Simulation summary

DFT (r2SCAN) predicts that the tetragonal Rh2NdGe2 (103) surface (I4/mmm) (top layer Rh, then Ge) has a specific surface energy of 1.30 J/m2.